Simulation summary

Compound, Space group, System, Functional, Remark, Result
Pb2GaNbO6, P4/mmm, -, MACE-MPA-0 (machine-learned potential), without LO-TO splitting, top zone-centre optical mode 672 cm⁻¹
GeCoSi, "F-43m, #216", -, PBEsol, -, bulk modulus B 156 GPa
Cs2HgInBr6, P4/mmm, -, PBEsol, -, theoretical band gap 0.00 eV
NaLiY2Se4, Cm, -, SevenNet-l3i5 (machine-learned potential), without LO-TO splitting, top zone-centre optical mode 242 cm⁻¹
PbFI, -, "sheet, +1.5% biaxial strain in its plane", PBEsol, -, ionization energy 6.57 eV
ZrCoAuIn, "P4mm, #99", -, LDA, -, DOS within ~0.2 eV of E_F 0.624 states/eV per atom; mean carrier speed at the Fermi energy 3.605 10⁵ m/s
Hf3CN2, "C2/m, #12", -, WC, -, DOS within ~0.4 eV of E_F 0.255 states/eV per atom
ZrSiC2, "P3m1, #156", -, r2SCAN, -, formation enthalpy -0.17 eV atom⁻¹
NdVZn5, "Pnma, #62", -, PBE, -, volume per atom 17.4 Å^3/atom
Hf3Ni4Ge2Si2, "Immm, #71", -, PBE, -, formation enthalpy -0.78 eV atom⁻¹
YLi2B2C, "I4/mmm, #139", -, LAK, -, DOS within ~0.2 eV of E_F 0.274 states/eV per atom
CsKHfF6, "P3m1, #156", "+2.4% biaxial strain in the (0001) plane, other dimensions held", PBEsol, -, mean nearest-neighbour (NN) spacing 2.200 angstrom; distance from cesium to the closest atom in its first coordination shell 3.065 angstrom; d_max from Cs to its first coordination shell 3.199 angstrom